Simulation summary

Task: estimate the r2SCAN molecular dynamics result for the recoil ejection of GeBr from the surface of initially clean asymmetric-dimer Ge(100)-p(2×2) with Br added to a coverage of 6.3 × 10¹⁴ atoms/cm² (7.012 eV center-of-mass recoil of GeBr along the outward normal, with its Ge atom 2.18 Å below the highest atom and 3 Ge-Ge bonds to the substrate, cell area 1.28 nm², T = 0 K, one trajectory).
Answer: rise of the GeBr (at 190.74 fs) 3.50 Å, rise of the GeBr (at 240.33 fs) 4.02 Å and rise of the GeBr (at 295.15 fs) 4.53 Å